First-principles data

compound & space group & system & functional & remark & result \\
\hline
Sr4SSe3 & Cmmm & - & B3PW91 & - & theoretical smallest direct gap 3.554 eV \\
VCu3 & Pm-3m & on the lattice of VIr3 & GGA-PBEsol & - & density of states within about 0.2 eV of the Fermi level 0.663 states/eV per atom; mean Fermi velocity 3.639 10⁵ m/s; spin polarisation near the Fermi level -4.86 %; largest spin moment on one atom 2.240 μB \\
TiCu2 & P6/mmm & on the lattice of TiAg2 & r2SCAN+SOC & - & density of states within about 0.2 eV of the Fermi level 0.919 states/eV per atom \\
CuZnIn & F-43m & - & DFT-LDA & without LO-TO splitting & top optical phonon 197 cm⁻¹ \\
Ge4AsP3 & I4mm & at 6 GPa & GGA-PBEsol & - & volume 16.9 Å³ per atom \\
CaRhP & P63/mmc & on the lattice of CaAuP & HSE03 & - & net moment 0.00 μB per atom \\
Mg6In2O & P4/mmm & - & r2SCAN meta-GGA & - & resistivity from phonons at 300 K (in the basal plane) 17.39 μΩ cm; resistivity from phonons at 300 K (along c) 16.39 μΩ cm; electron-phonon coupling constant λ 0.513; electrons' mean free path at 300 K 8.918 nm \\
BaSbO3 & P-1 & - & r2SCAN meta-GGA & - & energy of formation -2.20 eV per atom \\
SrAuGa3 & I4mm & - & SevenNet-l3i5 (machine-learned potential) & - & lowest optical phonon at the zone centre (negative if imaginary) 43.88 cm⁻¹ \\
TiPS & P4/nmm & - & SG4 & - & volume 14.1 Å³ per atom \\
AlTeSe & P1 & - & HSE06 hybrid DFT & doubtful: it includes the strain energy of another functional's geometry & energy of formation -0.53 eV per atom \\
H2Cl3 & Fdd2 & - & DFT-LDA & - & volume 16.9 Å³ per atom \\
Cs2SrS2O8 & R-3m & - & GGA-PBEsol & without LO-TO splitting & top optical phonon 1140 cm⁻¹ \\
MgLu2GeO6 & R3 & - & GGA-PBEsol & - & lowest optical phonon at the zone centre (negative if imaginary) 122.9 cm⁻¹; mean electronic relative permittivity 4.185; long-wavelength refractive index (mean over directions) 2.046; birefringence (extraordinary less ordinary index) -0.045 \\
Ca2MoO5 & C2 & at 6 GPa & PET-OMAD-S (machine-learned potential) & - & volume 13.8 Å³ per atom \\
Mg7HgO8 & Cmmm & - & DD-r2SCANH & - & theoretical band gap 3.50 eV \\